Simulation summary

* triclinic copper(II) tungstate (100), 9.3 Å film: PBEsol (remark: not the ground state) total magnetic moment per atom 0.01 μB/atom
* Sc$_{2}$IrCo (110) [Fm$\bar{3}$m], 4.4 Å film: r2SCAN total magnetic moment per atom 0.22 μB/atom
* BaEu$_{2}$Cu$_{6}$Al$_{3}$ [C2/m]: HSE06 total magnetic moment per atom 1.24 μB/atom
* Fe$_{8}$Al$_{2}$Si (001) [C2/m], 10.6 Å film: HSE06 total magnetic moment per atom 1.93 μB/atom
* SrMn2F6 [P-31m], (10-11) surface, 14.0 Å film: optB88-vdW total magnetic moment per atom 1.11 μB/atom
* SrVAlS$_{4}$ [P4/nbm]: PBEsol total magnetic moment per atom 0.29 μB/atom
* Ti3Ag2Al [P4/mmm]: GAM total magnetic moment per atom 0.11 μB/atom
* GdGa$_{2}$ [P6/mmm]: PBEsol+SOC total magnetic moment per atom 2.37 μB/atom
* HfMoO$_{4}$ (100) [Cmmm], 6.7 Å film: PBEsol+SOC total magnetic moment per atom 0.00 μB/atom
* LaCoGeN [P4/nmm], (100) surface, 3.8 Å film: PBEsol+SOC total magnetic moment per atom 0.20 μB/atom
* cobalt bromide [P$\bar{3}$m1], 2D slab, 4 layers: rVV10 total magnetic moment per atom 1.00 μB/atom
* SmRhO$_{3}$ (001) [Pnma], 8.0 Å film: PBEsol total magnetic moment per atom 1.00 μB/atom